compound  system  functional  remark  minimum bond distance r_min(Co–Co) [Å]  longest Co–Co bond [Å]  surface–adsorbate Co–Cl bond length [Å]
bare Co(0001)  surface Co atom (bonded to 9 Co, and to Cl of the adsorbate; 0.1 Å above the adsorbate-free surface's top heavy atom; one of 6 alike) beside reacted AlCl3 (split into AlCl (on Co) and 2 × Cl (on Co)), coverage 1.19 per nm²  r²SCAN+rVV10  other products may be lower  2.41  2.56  2.33